LDA predicts that a substitutional Ni impurity at the Ge site in α-quartz GeO$_{2}$ in #152 (11.1% Ni doping) has a calculated energy gap between occupied and unoccupied states of 0.067 eV.
DD-PBE0 gives a neutral H monovacancy (site 1 of 2) in Rb$_{2}$SiH$_{5}$F in #107 (supercell size: 36 atoms) a calculated energy gap between occupied and unoccupied states of 3.203 eV, a M$_{tot}$ per cell of 1 Bohr magnetons and a largest local magnetic moment (spin contribution) of 0.134 Bohr magnetons.
B1WC gives a substitutional Pb impurity at the Sn site in ZnSnPSb in #24 (1-in-8 replacement) (remark: doubtful: the run may have ended in a false, metastable or unconverged electronic or spin state) a calculated energy gap between occupied and unoccupied states of 0.099 eV.
LDA gives a neutral P-on-Ga antisite (site 2 of 3) in In$_{3}$Ga$_{3}$P$_{5}$As in #156 (supercell size: 36 atoms) a calculated energy gap between occupied and unoccupied states of 0.000 eV.
r²SCAN predicts that a substitutional Pb impurity at the Ge site in Sn$_{4}$GeSi$_{3}$ in #38 (1-in-4 replacement) has a calculated energy gap between occupied and unoccupied states of 0.113 eV.
GGA-PBEsol predicts that a substitutional Sn impurity at the In site (next to 2 As and 2 P) in In$_{2}$Ga$_{4}$PAs$_{5}$ in #8 (1-in-6 replacement) has a calculated energy gap between occupied and unoccupied states of 0.000 eV.
DD-RSH-CAM predicts that a substitutional Se impurity at the Br site in Rb$_{3}$ScBr$_{6}$ in #148 (1-in-18 replacement) has a calculated energy gap between occupied and unoccupied states of 3.714 eV, a M$_{tot}$ per cell of 1 Bohr magnetons and a largest local magnetic moment (spin contribution) of 0.542 Bohr magnetons.
r²SCAN predicts that a substitutional Sb impurity at the Te site in Cd$_{7}$S$_{3}$Se$_{2}$Te$_{2}$ in #44 (1-in-4 replacement) has a calculated energy gap between occupied and unoccupied states of 0.000 eV.
MS-B86bl predicts that a neutral P monovacancy in In$_{4}$PAs$_{2}$Sb in #115 (supercell size: 32 atoms) has a calculated energy gap between occupied and unoccupied states of 0.000 eV.
DSH predicts that a neutral As monovacancy (site 1 of 4) in In$_{2}$PAs in #156 (supercell size: 48 atoms) has a calculated energy gap between occupied and unoccupied states of 0.000 eV and a largest local magnetic moment (spin contribution) of 0.072 Bohr magnetons.
HSE predicts that a substitutional Te impurity at the S site in AgCd$_{2}$TlS$_{4}$ in #121 (1-in-16 replacement) has a calculated energy gap between occupied and unoccupied states of 1.060 eV.
RS-DDH predicts that a neutral Te-on-Li antisite (6-fold site) in Li$_{2}$MnTeO$_{6}$ in #5 (supercell size: 30 atoms) has a calculated energy gap between occupied and unoccupied states of 2.431 eV, a M$_{tot}$ per cell of 10 Bohr magnetons and a largest local magnetic moment (spin contribution) of 3.699 Bohr magnetons.
HISS predicts that NbSi$_{7}$N$_{8}$O$_{4}$ in #1 (distant dopant pair) has a calculated energy gap between occupied and unoccupied states of 2.773 eV, a M$_{tot}$ per cell of 2 Bohr magnetons and a largest local magnetic moment (spin contribution) of 0.504 Bohr magnetons.
HSE12s predicts that a substitutional Mn impurity at the Tl site (9-fold site) in Tl$_{3}$FeCl$_{5}$ in #69 (1-in-12 replacement) has a calculated energy gap between occupied and unoccupied states of 0.780 eV, a M$_{tot}$ per cell of 20 Bohr magnetons and a largest local magnetic moment (spin contribution) of 4.475 Bohr magnetons.
GGA-PBEsol gives neutral interstitial As in In$_{2}$Ga$_{4}$As$_{5}$Sb in #5 (supercell size: 24 atoms) (remark: doubtful: it relaxed to a cell whose proportions differ from the given one's by over 8%) a calculated energy gap between occupied and unoccupied states of 0.000 eV.
LDA predicts that a substitutional I impurity at the Se site (next to 3 Ti) in TiSn$_{2}$S$_{2}$Se$_{4}$ in #164 (1-in-16 replacement) (remark: doubtful: the moment doesn't fit the electron count, so bands are partly filled on this k-mesh) has a calculated energy gap between occupied and unoccupied states of 0.000 eV.